DFT results

formula	symmetry	theory	remark	result
tetragonal beryllium lithium chloride BeLi2Cl4	I-42m	TM	doubtful	hole mass (harmonic mean over directions) 2.909 m_e
monoclinic Br2Cl2KPdRb	P2/m	vdW-DF2	doubtful	hole mass (harmonic mean over directions) 2.969 m_e
orthorhombic calcium aluminum sulfide Ca2Al2S5	Ima2	MS-B86bl	doubtful	hole mass (harmonic mean over directions) 0.681 m_e
trigonal F2N2O6Zr	P-3m1	rVV10	doubtful	hole mass (harmonic mean over directions) 2.779 m_e
tetragonal lithium silver bromide Li3AgBr4	I-42m	PBEsol+D3(BJ)	doubtful	hole mass (harmonic mean over directions) 1.373 m_e
triclinic MgS4TeZn4	P1	OFR2	-	hole mass (harmonic mean over directions) 0.448 m_e
cubic lithium magnesium mercury arsenide LiMgHgAs	F-43m	r2SCAN	-	hole mass (harmonic mean over directions) 0.080 m_e
tetragonal cadmium scandium oxide CdSc2O4	P-42m	LDA	-	hole mass (harmonic mean over directions) 1.739 m_e
orthorhombic AsMgPSn	I2_12_12_1	r2SCAN	-	hole mass (harmonic mean over directions) 0.269 m_e
rhombohedral potassium sodium lithium arsenide KNaLiAs	R3m	r2SCAN	doubtful	hole mass (harmonic mean over directions) 0.669 m_e
monoclinic ordered La2Se2.5S0.5	Pm	PBEsol	-	hole mass (harmonic mean over directions) 0.710 m_e; shear modulus (Hill average) 26.45 GPa; Young's modulus (Hill average) 69.07 GPa; Poisson's ratio (Hill average) 0.306; longitudinal speed of sound in a polycrystal 4.082 km/s
monoclinic BiBr2SbTe2	Pm	GLLB-SC	-	hole mass (harmonic mean over directions) 0.846 m_e
tetragonal CaNO2Ta	I4/mcm	PBEsol	-	hole mass (harmonic mean over directions) 0.402 m_e; shear modulus (Hill average) 125.7 GPa; Young's modulus (Hill average) 310.7 GPa; elastic constant C11 304.4 GPa; elastic constant C12 124.8 GPa; elastic constant C13 104.4 GPa
monoclinic FLiO3Se	C2/m	PBEsol	doubtful	hole mass (harmonic mean over directions) 6.004 m_e
trigonal H2SeSr2	P-3m1	BEEF-vdW	-	hole mass (harmonic mean over directions) 0.615 m_e; shear modulus (Hill average) 24.26 GPa; Young's modulus (Hill average) 59.11 GPa; elastic constant C11 61.89 GPa; elastic constant C12 16.67 GPa
monoclinic F2H4KNa5	Cm	r2SCAN	doubtful	hole mass (harmonic mean over directions) 2.805 m_e